First-principles data

Q: What does r2SCAN give for the (10-10) surface of AuInYb [P-62m] (outermost layer half a layer of AuInYb, subsurface In)?
A: The E$_{surf}$ is 1.07 J m-2.

Task: estimate the r2SCAN result for the (001) surface of LaPdRh [Imma] (outermost layer half a layer of Rh, subsurface La).
Answer: E$_{surf}$ 1.36 J m-2

Q: What does r2SCAN give for the (001) surface of AlO$_{4}$V [P-1] (outermost layer 3 O, subsurface Al)?
A: The E$_{surf}$ is 0.73 J m-2.

Task: estimate the r2SCAN result for the (0001) surface of CaIn2 [P63/mmc] (ending in half a plane of Ca over In).
Answer: E$_{surf}$ 0.90 J m-2

Q: What does r2SCAN give for the (20-1) surface of Al$_{2}$Ge$_{4}$Sr$_{3}$ [C2/m] (outermost layer Sr, subsurface Ge)?
A: The E$_{surf}$ is 0.96 J m-2.

Task: estimate the r2SCAN result for the (001) surface of Al$_{2}$BiGaO$_{6}$ [C2/c] (outermost layer O, subsurface O and Al).
Answer: E$_{surf}$ 0.96 J m-2

Q: What does r2SCAN give for the (0001) surface of trigonal GdH$_{3}$ (outermost layer 3 H, subsurface H)?
A: The E$_{surf}$ is 0.60 J m-2.

Task: estimate the r2SCAN result for the (001) surface of MgPdSr [Pnma] (outermost layer Sr, subsurface Pd).
Answer: E$_{surf}$ 0.75 J m-2

Q: What does r2SCAN give for the (101) surface of NiPt [I4$_{1}$/amd] (outermost layer Ni, subsurface Pt)?
A: The E$_{surf}$ is 2.04 J m-2.

Q: What does r2SCAN give for the (111) surface of L12 Ni3Sn [Pm-3m] (ending in Ni3Sn over Ni3Sn)?
A: The E$_{surf}$ is 1.57 J m-2.

Q: What does r2SCAN give for the (10-11) surface of C$_{2}$HfNb [R-3m] (outermost layer half a layer of Nb, subsurface C)?
A: The E$_{surf}$ is 3.00 J m-2.

Task: estimate the r2SCAN result for the (001) surface of CaO$_{6}$PdPt$_{2}$ [Cmmm] (outermost layer half a layer of Pt$_{2}$O$_{2}$, subsurface CaPdO$_{4}$).
Answer: E$_{surf}$ 1.93 J m-2

Q: What does r²SCAN+rVV10 give for the (110) surface of B1 BiLa (outermost layer half a layer of BiLa, subsurface BiLa)?
A: The E$_{surf}$ is 0.93 J m-2.

Q: What does r²SCAN+rVV10 give for the (100) surface of BiCLa$_{3}$ [Pnma] (outermost layer La, subsurface La and C)?
A: The E$_{surf}$ is 1.09 J m-2.

Q: What does r2SCAN give for the (101) surface of CaPt2Si2 [P4/nmm] (ending in half a plane of Ca over PtSi)?
A: The E$_{surf}$ is 1.16 J m-2.

Task: estimate the r2SCAN result for the (0001) surface of O$_{3}$Sc$_{2}$ [R-3c] (outermost layer Sc, subsurface 3 O).
Answer: E$_{surf}$ 1.72 J m-2

Task: estimate the r2SCAN result for the (110) surface of full-Heusler AlFe$_{2}$Nb (outermost layer AlFe2Nb, subsurface AlFe2Nb).
Answer: E$_{surf}$ 3.02 J m-2

Task: estimate the r2SCAN result for the (103) surface of DyOs$_{2}$Si$_{2}$ [I4/mmm] (outermost layer Os, subsurface Si).
Answer: E$_{surf}$ 2.01 J m-2

Q: What does r2SCAN give for the (0001) surface of Rh2AuSn4 [R-3m] (ending in Sn over Rh)?
A: The E$_{surf}$ is 0.86 J m-2.

Q: What does r2SCAN give for the (201) surface of B$_{2}$FeMo$_{2}$ [P4/mbm] (outermost layer B, subsurface Mo)?
A: The E$_{surf}$ is 2.97 J m-2.

Q: What does r²SCAN+rVV10 give for the (40-1) surface of Te$_{6}$TiZr$_{2}$ [C2/m] (outermost layer Te, subsurface Te, Zr, Te and Ti)?
A: The E$_{surf}$ is 0.39 J m-2.

Q: What does r2SCAN give for the (001) surface of CuO$_{4}$Se [P2$_{1}$/m] (outermost layer O (out of SeO), subsurface Se (out of SeO) and 2 O)?
A: The E$_{surf}$ is 0.36 J m-2.

Task: estimate the r2SCAN result for the (010) surface of MgIn2F4 [C2/c] (ending in 2 In over 2 F and MgF2).
Answer: E$_{surf}$ 0.20 J m-2

Task: estimate the r2SCAN result for the (111) surface of In3GaO6 [Ia-3] (ending in 3 O over 3 O and 6 O).
Answer: E$_{surf}$ 0.96 J m-2